First-principles data

Q: What does r2SCAN give for Ga2 Ge1 N4 Zn1 (Pmn2₁)?
A: The bulk modulus K is 192 GPa.

Q: What does r2SCAN give for La3B2N4 (Immm)?
A: The bulk modulus K is 144 GPa.

Q: What does r2SCAN give for Cd3 S1 Se2 (Cmc2₁)?
A: The bulk modulus K is 54 GPa.

Q: What does r2SCAN+rVV10 give for ordered As₂Te₁.₅S₁.₅ (P2₁/m)?
A: The bulk modulus K is 25 GPa.